DFT results

Task: estimate the r2SCAN+rVV10 result for Mg3Br4Cl2 [Imma, No. 74].
Answer: volume 25.0 Å³/atom

Task: estimate the r2SCAN+rVV10 result for lanthanum(III) iodide (LaI3) [P6_3/m, No. 176].
Answer: volume 39.6 Å³/atom

Q: What does DFT (PBE) give for NaVO2 [R-3m]?
A: The volume is 10.4 Å³/atom.

Task: estimate the DFT (r2SCAN) result for Sc2ZrAs2Se2 [P21/m].
Answer: volume 23.4 Å³/atom

Task: estimate the DFT (r2SCAN) result for RaYMn2O5 [P4/mmm].
Answer: volume 13.2 Å³/atom

Task: estimate the DFT (r2SCAN) result for Na3AlAs2 [Ibam].
Answer: volume 24.1 Å³/atom

Task: estimate the r2SCAN+rVV10 result for Cs2RhF5 [P4/mmm].
Answer: volume 21.1 Å³/atom

Q: What does DFT (r2SCAN) give for LuYF6 [P-6, No. 174]?
A: The volume is 13.0 Å³/atom.